Computed values

At the r²SCAN level, rhombohedral Rh$_{2}$PtCu intermetallic (space group R3m, rhombohedral) shows an energy of formation of 0.0 eV per atom. At the G₀W₀@r2SCAN level, tetragonal InCrO$_{4}$Cl (space group P4/n, tetragonal) shows a computed band gap by G0W0 of 4.59 eV. According to VASP (PBEsol, Makov-Payne), three-coordinate fluorine with a neighboring silicon atom in polar-phase HfO$_{2}$ at a relative chemical potential Δμ(O) of −3 eV has a relaxation energy of the first electron of 1.83 eV, an optical depth of the first electron of 2.37 eV, a correlation energy U of -0.321 eV and a binding energy of 0.195 eV. At the r²SCAN level, PrPt3B (space group P4mm) shows an energy of formation of -1.0 eV per atom. At the r²SCAN level, orthorhombic lithium strontium copper nitride Li$_{7}$Sr$_{2}$CuN$_{4}$ (space group Imm2, orthorhombic) shows a density of 2.98 g/cm³, an energy above competing phases of 9 meV/atom and a cohesive energy of 3.20 eV/atom. According to GGA-PBEsol, orthorhombic lithium titanium ruthenium silicide LiTi$_{2}$Ru$_{3}$Si$_{3}$ (space group Amm2, orthorhombic) has a net moment of 0.0 μB per atom. At the r²SCAN level, a neutral O vacancy (V$_\text{O}$) in rhombohedral strontium aluminum niobate (Sr$_{2}$AlNbO$_{6}$) (space group R$\bar{3}$m, rhombohedral) (O-rich) shows a defect formation energy of 6.1 eV. At the r²SCAN level, hexagonal sodium lithium arsenide NaLi$_{2}$As (space group P6$_{3}$/mmc, hexagonal) shows a net moment of 0.0 μB per atom.